Calculated properties

compound	space group	functional	calculated bandgap energy [eV]
LaTcO5	I41/amd	HSE06	3.11
tetragonal Ca3Al2O6 (tricalcium aluminate)	I4/mmm, No. 139	HSE06	4.25
cubic PbIn8O8	Fm-3m, No. 225	PBEsol	0.00
tetragonal Be7SiN6	P42/nnm, No. 134	DD-RSH-CAM	4.77